Task: estimate the HISS result for Hf-site Au in m-hafnium dioxide (N↑ − N↓ equivalent to 0 μB at q = -1 and 1 μB at q = -2) (remark: such barriers missed their lab check, and real ones can be far lower).
Answer: classical barrier to electron trapping by the defect in charge state -1, from configuration-coordinate curves 0.21 eV and nonradiative electron capture barrier in the Marcus approximation, charge state -1 before capture 0.20 eV

Q: What does r2SCAN give for Si-site Re in β-trisilicon tetranitride (N↑ − N↓ equivalent to 1 μB at q = 0 and 0 μB at q = -1) (remark: such barriers missed their lab check, and real ones can be far lower)?
A: The classical barrier to electron trapping by the defect in charge state 0, from configuration-coordinate curves is 0.82 eV, the nonradiative electron capture barrier in the Marcus approximation, charge state 0 before capture is 0.78 eV and the Marcus activation energy for hole capture by the defect in charge state -1 is 2.04 eV.

Task: estimate the HISS result for N-site As next to a Ga monovacancy in gallium mononitride (N↑ − N↓ equivalent to 1 μB at q = -2 and 0 μB at q = -3) (remark: such barriers missed their lab check, and real ones can be far lower).
Answer: classical barrier to electron trapping by the defect in charge state -2, from configuration-coordinate curves 0.02 eV and nonradiative electron capture barrier in the Marcus approximation, charge state -2 before capture 0.02 eV

Task: estimate the HSE06 result for Se on O's site in alpha-quartz SiO2 [P3221] (net spin 1 μB at charge -1 and 0 μB at charge -2, in a metastable form at charge -2) (remark: one charge is never the lowest (negative U); it has rearranged away from the named sites; one vibration describes it poorly; such barriers missed their lab check, and real ones can be far lower).
Answer: classical barrier to electron trapping by the defect in charge state -1, from configuration-coordinate curves 0.92 eV and nonradiative electron capture barrier in the Marcus approximation, charge state -1 before capture 0.45 eV

Q: What does r2SCAN give for a divacancy (V2) in elemental silicon (N↑ − N↓ equivalent to 0 μB at q = 0 and 1 μB at q = -1) (remark: may be a broken-symmetry spin state; the spin is unsure; from an extrapolated curve; such barriers missed their lab check, and real ones can be far lower)?
A: The classical barrier to electron trapping by the defect in charge state 0, from configuration-coordinate curves is 0.05 eV.